Calculated properties

- Sc2In4O9 (P-3c1): r2SCANh total magnetic moment per atom 0.0 μB per atom
- ordered Mg0.25Cd0.5Zn0.25Te (I-4): DFT-HSE06 calculated direct gap E_g^dir 2.14 eV
- ordered Cu2Cd0.5Zn0.5SnS4 (P-42m): derived from AMSET without the carriers' screening of phonons (r2SCAN's bands fitted to HSE06's, with spin-orbit coupling), and from the phonons' Boltzmann equation (r2SCAN) peak p-type ZT at 600 K with the lattice thermal conductivity scaled from 300 K 0.429
- 2H β-gallium(II) selenide: r2SCAN+rVV10 lattice thermal conductivity along the most conductive direction at room temperature (BTE, r2SCAN) 26.69 W/m·K